DFT results

methylated amorphous SiO2 with 2.8 Si-CH3/nm² and 1.4 OH/nm² (model of SiOCH), reaction O-H* + Ru(EtCp)(NC4H4) → O-Ru(EtCp)* + pyrrole (Ru(EtCp)(NC4H4) = (ethylcyclopentadienyl)(pyrrolyl)ruthenium) at a full inhibitor layer of acetic acid (bound by AcOH + OH* → C2H3O2* + H2O; 0.7 per nm²), 1.45 nm² cell, gas at 10 Pa by transition-state theory on r2SCAN+rVV10 (remark: not checked against measurements; no saddle was found; one patch of a glass that a learned potential made; the products lie above the transition state; the slab may have a lower form; with estimated vibrations) -> log10 of the net turnover frequency in s⁻¹ at 150 °C, neglecting competing reactions -14.0, log10 of the net turnover frequency in s⁻¹ at 250 °C, neglecting competing reactions -10.7, log10 of the net turnover frequency in s⁻¹ at 350 °C, neglecting competing reactions -8.5
AsGa, Zn-on-Ga substitution (ZnGa), charge -1, atom: As with 3 Ga at 2.43 Å and 1 Zn at 2.44 Å, 2.4 Å from the defect by HSE06 ΔSCF on r2SCAN geometries (remark: such values missed their lab check; one k-point can split like atoms by about 0.3 eV) -> As 3d core-level shift (CLS) referenced to the ideal bulk crystal -0.54 eV
ring-closed C(CH(CH2)2)CHCC(CH3)(O)CHCH adsorbed on ruthenium (10-15) by rev-vdW-DF2 -> smallest bond length between C of the adsorbate and Ru of the surface 2.05 Å, smallest bond length between O of the adsorbate and Ru of the surface 2.06 Å, longest C-C bond length in the adsorbate 1.54 Å, C–O bond length in the adsorbate 1.45 Å
aqueous conversion of [Sb(C4H4O6)(OH)(H2O)] (seesaw, singlet, ligand bound by 1 alcohol O and 1 carboxyl O, protonated at alcohol O and carboxyl O) to [Sb(C4H3O6)(H2O)] (seesaw, singlet, ligand bound by 2 alcohol O and 1 carboxyl O, protonated at carboxyl O), balanced by liquid water; ligand, in any protonation state: L-tartrate by PBE0-D3(BJ)/SMD//B3LYP-D4 with no outer waters (remark: not checked against measurements) -> standard ΔG at 25 °C 8.7 kJ mol⁻¹
the reaction Al(CH3)2Br* → Al(CH3)Br* + CH3* on Mo(321) by rev-vdW-DF2 (remark: this method puts whole depositions too far uphill) -> energy of reaction with all species adsorbed separately -0.49 eV
an O vacancy with added H near the interface of amorphous Al2O3 on amorphous InGa3Zn2O8, 2.6 Å into the amorphous InGa3Zn2O8 from interface 1 by HISS (remark: one site in one model; the passivant doesn't stay bonded at the defect; not checked against measurements) -> H binding energy at fixed charge state q = +1 (free-atom reference, positive = bound) 3.24 eV, Eb(H) at EF = EC of a-InGa3Zn2O8 (vs. free H atom, Eb > 0 means bound) 2.05 eV
dissociation of GeH2FCl⁻ into GeHFCl⁻ and H in the gas phase by ωB97M-V//ωB97X-D3(BJ) (remark: not checked against measurements) -> reaction energy for dissociation at 0 K 1.20 eV
wurtzite GaN doped with Zr (6.25% of cation sites), charge-compensated by cation vacancies (2.08% of cation sites), stress-free, one quasi-random Ga44Zr3N48 cell by PBEsol (remark: the same calculation in r2SCAN+rVV10 missed its lab check) -> in-plane optical dielectric constant (perpendicular to c) 6.06, high-frequency dielectric constant parallel to the c axis 6.25
TiO2:Al (rutile, 2 Al_Ti + 1 V_O in 16 f.u.), lowest arrangement found, (101) film strained 50% of the way to the lattice of SnO2, space group P1, the ideal rutile cell's axes, single domain at 0 K and fixed strain by LDA (remark: the same calculation in r2SCAN+rVV10 missed its lab check; the rutile cell can't hold a distortion that may lower it; for one orientation of the dopants; the cell is polar, so this may be a frozen ferroelectric's response; undoped rutile TiO2 comes out much too soft) -> avg. static dielectric constant κ 106, out-of-plane static dielectric constant 134, zero-frequency relative permittivity along a 81.5, static permittivity εb 86.1, static εr along c 152
amorphous mixed oxide of indium, gallium and zinc in the atomic proportions 4:2:3, Zn atom (bonded to 4 O; 2.47 Å from the defect) at interstitial H (charge -1; as a hydroxyl; nearest metals Ga at 2.3 Å, Zn at 2.5 Å, Zn at 2.5 Å, Zn at 2.5 Å and Ga at 2.6 Å) by r2SCAN (remark: not checked against measurements; a learned potential made the glass; it may ionize in a larger cell; metals trap two of the electrons, and in HSE06 such forms are almost never as stable as charge +1; without the cell's charged background, about 0.2 eV higher per unit of positive charge; with the core hole its sign may differ) -> Zn 1s binding energy shift without final-state effects, relative to the Zn average in the defect-free film 0.26 eV, initial-state contribution to the Zn 1s binding energy shift, referenced to the same atom with no defect present 0.31 eV
free-standing (001) slab of polar orthorhombic (Pca21) HfO2 with 6 cation layers, polar axis c, with 2 NH3 taken up on each face per 26 Å² cell, faces named by its polarization as cut by PBEsol on r2SCAN+rVV10 geometries (remark: not checked against measurements; the film left that phase as it relaxed, and what it became depends on the search; rough, as the bare film leaves this phase) -> integral adsorption energy per NH3, starting from the uncovered film (negative for exothermic uptake) -0.943 eV
ZrCl4 adsorption on Si(100)-2×1 with a single F on each atom of every dimer, coverage 0.85 per nm², intact by r2SCAN+rVV10 (remark: at best metastable, as a reacted form is lower in r2SCAN+rVV10) -> net charge of the adsorbed species by Bader partitioning 0.07 e, change in vacuum level on adsorption 0.04 eV